DFT results

compound, case, theory, "top filled electronic level, measured from the vacuum level on the side where the atom sits [eV]", lowest unoccupied level relative to vacuum on the atom side [eV]
one Mn atom on free-standing monolayer 1H-MoSe2 with one Mo vacancy, "where it lands, in a periodic sheet of 80 atoms", r2SCAN+rVV10, -5.00, -4.63